First-principles data

[r2SCAN] Sr₄AgLi₃As₄ (I-42m, No. 121) (remark: doubtful): directionally averaged hole effective mass (harmonic mean) = 0.289 m₀
[r2SCAN] BiSc₂SbO₈ (Cmmm, No. 65): directionally averaged hole effective mass (harmonic mean) = 1.713 m₀, polycrystalline shear modulus in the Voigt-Reuss-Hill approximation = 88.50 GPa, VRH Young's modulus = 228.0 GPa, Poisson's ratio from the Hill-averaged bulk and shear moduli = 0.288, longitudinal wave speed cL in a polycrystal = 6.975 km s⁻¹, vt (polycrystal) = 3.806 km s⁻¹
[r2SCAN+D3(BJ)] SbAsS₃ (Pmn2₁, No. 31): directionally averaged hole effective mass (harmonic mean) = 1.041 m₀
[r2SCAN] InAl2AsPSb (C2) (remark: doubtful): directionally averaged hole effective mass (harmonic mean) = 0.216 m₀
[PBEsol] Rh₂SbAsSe₂ (P2₁, No. 4): directionally averaged hole effective mass (harmonic mean) = 0.330 m₀, polycrystalline shear modulus in the Voigt-Reuss-Hill approximation = 79.21 GPa, VRH Young's modulus = 200.0 GPa, Γ-point frequency of the computational cell's topmost phonon branch = 269.6 cm^-1, E_mix (ref. RhSbSe and RhAsSe, both P213) = 25.14 meV/atom, Poisson's ratio from the Hill-averaged bulk and shear moduli = 0.263
[LDA] Al₅P₃As₂ (R3m, No. 160): directionally averaged hole effective mass (harmonic mean) = 0.295 m₀
[TM] ScAsSSe₃ (P1, No. 1) (remark: doubtful): directionally averaged hole effective mass (harmonic mean) = 1.158 m₀
[HSE06] BiNaSeTe (R3m, No. 160) (remark: doubtful): directionally averaged hole effective mass (harmonic mean) = 0.572 m₀
[LDA] Cd₃BeO₄ (I-42m, No. 121) (remark: doubtful): directionally averaged hole effective mass (harmonic mean) = 1.486 m₀
[r2SCAN] Bi₂BeCs₄ (R-3m, No. 166): directionally averaged hole effective mass (harmonic mean) = 1.360 m₀
[mTASK] SnGeSi₂O₈ (Cmm2, No. 35): directionally averaged hole effective mass (harmonic mean) = 1.393 m₀
[SG4] Sc₂YLa₅O₁₂ (P1, No. 1) (remark: doubtful): directionally averaged hole effective mass (harmonic mean) = 3.712 m₀
[PBEsol] Zn₅MgO₆ (P31m, No. 157): directionally averaged hole effective mass (harmonic mean) = 0.595 m₀, polycrystalline shear modulus in the Voigt-Reuss-Hill approximation = 40.91 GPa, VRH Young's modulus = 111.8 GPa, C11 = 198.9 GPa, C12 = 119.2 GPa
[WC] Be₂LiNaP₂ (P-3m1, No. 164): directionally averaged hole effective mass (harmonic mean) = 0.451 m₀
[LDA] Zn₂Si₂P₂SbAs (C2, No. 5): directionally averaged hole effective mass (harmonic mean) = 0.214 m₀, polycrystalline shear modulus in the Voigt-Reuss-Hill approximation = 48.04 GPa, VRH Young's modulus = 120.3 GPa, Γ-point frequency of the computational cell's topmost phonon branch = 446.1 cm^-1, E_mix (ref. ZnSiPAs and ZnSiPSb, both I212121) = 3.510 meV/atom, Poisson's ratio from the Hill-averaged bulk and shear moduli = 0.252
[AM05] AuAgSrBaO₄ (P-1, No. 2) (remark: doubtful): directionally averaged hole effective mass (harmonic mean) = 1.512 m₀
[r2SCAN] Sn₃S₂Se₄ (Cm, No. 8): directionally averaged hole effective mass (harmonic mean) = 0.474 m₀
[TASK] PbInNaO₄ (I-4, No. 82): directionally averaged hole effective mass (harmonic mean) = 1.669 m₀
[PBEsol] Ag2CdSiS4 (I-42m) (remark: doubtful: two programs disagree under PBEsol): directionally averaged hole effective mass (harmonic mean) = 0.877 m₀
[HSE06] Pb5S4Te (C2/m) (remark: doubtful): directionally averaged hole effective mass (harmonic mean) = 0.154 m₀
[LDA] MgGeN2 (I-42d): directionally averaged hole effective mass (harmonic mean) = 0.564 m₀, polycrystalline shear modulus in the Voigt-Reuss-Hill approximation = 82.51 GPa, VRH Young's modulus = 212.7 GPa, C11 = 257.0 GPa, C12 = 112.2 GPa, C13 = 146.9 GPa
[LDA] Ti₂Sr₂Ba₂Se₇S (P1, No. 1) (remark: doubtful): directionally averaged hole effective mass (harmonic mean) = 1.253 m₀
[PBEsol] AlInBaTe₄ (P4/nbm, No. 125): directionally averaged hole effective mass (harmonic mean) = 0.735 m₀, polycrystalline shear modulus in the Voigt-Reuss-Hill approximation = 12.47 GPa, VRH Young's modulus = 31.64 GPa, C11 = 36.64 GPa, C12 = 14.43 GPa
[HSE06] Sn₂Pb₃ZnTe₆ (C2/m, No. 12) (remark: doubtful): directionally averaged hole effective mass (harmonic mean) = 0.113 m₀
[rev-vdW-DF2] AgScF₄ (P4/mmm, No. 123) (remark: doubtful): directionally averaged hole effective mass (harmonic mean) = 4.510 m₀
[r2SCAN] SnPb3SSe3 (Pmm2) (remark: doubtful): directionally averaged hole effective mass (harmonic mean) = 0.252 m₀
[r2SCAN] CuAgGe2N2O2 (Pm): directionally averaged hole effective mass (harmonic mean) = 1.081 m₀, Γ-point frequency of the computational cell's topmost phonon branch = 900.8 cm^-1, E_mix (ref. CuGeNO and AgGeNO, both Pmc21) = -10.96 meV/atom
[PBEsol] Ca₃BaTe₄ (Cmmm, No. 65): directionally averaged hole effective mass (harmonic mean) = 0.326 m₀, polycrystalline shear modulus in the Voigt-Reuss-Hill approximation = 22.45 GPa, VRH Young's modulus = 56.29 GPa, Poisson's ratio from the Hill-averaged bulk and shear moduli = 0.254, longitudinal wave speed cL in a polycrystal = 3.799 km s⁻¹
[PBEsol] ZnBeMgTe₃ (P3m1, No. 156): directionally averaged hole effective mass (harmonic mean) = 0.285 m₀, polycrystalline shear modulus in the Voigt-Reuss-Hill approximation = 19.93 GPa, VRH Young's modulus = 52.33 GPa, C11 = 75.68 GPa, C12 = 29.77 GPa
[r2SCAN] Ra2SrS3 (Immm) (remark: doubtful): directionally averaged hole effective mass (harmonic mean) = 0.781 m₀
[HSE03] Hg2Cd4TeSSe4 (Cm): directionally averaged hole effective mass (harmonic mean) = 0.156 m₀, E_mix (ref. HgCd₂SSe₂ and HgCd₂TeSe₂, both P3m1) = 1.378 meV/atom
[PBEsol] LaPbO₂Br (I4mm, No. 107): directionally averaged hole effective mass (harmonic mean) = 2.301 m₀, polycrystalline shear modulus in the Voigt-Reuss-Hill approximation = 22.26 GPa, VRH Young's modulus = 55.11 GPa, C11 = 103.1 GPa, C12 = 44.78 GPa